DFT results

crystal; space group; case; theory; calculated direct band gap [eV]; expt.
rhombohedral NaSbSeTe; R3m; -; SCAN; 1.356; -
rhombohedral bismuth telluride; R3̄m; 2D form, 1 layer; GGA-PBEsol; 1.277; bulk Bi2Te3 (R-3m): smallest direct gap 0.18 eV